Simulation summary

r2SCAN run on rhombohedral HgMgSeTe (space group R3m, No. 160), In_Hg center, 1 in 7 (remark: doubtful) finished: substitution energy = -0.5 eV
PBEsol run on RuFeIr6 (space group P4/mmm), Os substituting for Ru, 1 in 4 finished: substitution energy = 0.1 eV
PBEsol run on WPd12 (space group Im-3), Co substituting for Pd, 1 in 24 finished: substitution energy = 0.5 eV
SevenNet-0 (machine-learned potential) run on hexagonal La3AgSnS7 (space group P63, No. 173), Br_S center (site 3 of 3), 1 in 28 finished: substitution energy = -0.4 eV
r2SCAN run on tetragonal CaZn2Si2 (space group I4/mmm, No. 139), As_Si center, 1 in 10 finished: substitution energy = 0.0 eV
r²SCAN+rVV10 run on W2SSeTe2 (space group P3m1), As substituting for Se, 1 in 4 finished: substitution energy = 1.4 eV
PET-OMat-S (machine-learned potential) run on tetragonal La3Y12Sc (space group P4/mmm, No. 123), Ba_La center (site 2 of 2), 1 in 6 finished: substitution energy = 0.8 eV
LDA run on triclinic SrMg2Bi2 (space group P-1, No. 2), Na_Sr center, 1 in 5 (remark: doubtful: it includes the strain energy of another functional's geometry) finished: substitution energy = 1.3 eV
PBEsol run on Ga3As2Sb (space group P31m), Ge substituting for As (site 2 of 2), 1 in 12 (remark: doubtful) finished: substitution energy = 0.8 eV
PET-OMat-S (machine-learned potential) run on monoclinic Y2CuTe (space group P21/m, No. 11), Li_Cu center, 1 in 8 finished: substitution energy = 0.8 eV
PBEsol run on orthorhombic Mg2RuH4 (space group Cmcm, No. 63), Na_Mg center, 1 in 16 finished: substitution energy = 1.6 eV
PET-OMat-S (machine-learned potential) run on orthorhombic CdHg4Zn2Te7 (space group Imm2, No. 44), Bi_Te center (site 3 of 7), 1 in 14 finished: substitution energy = 1.3 eV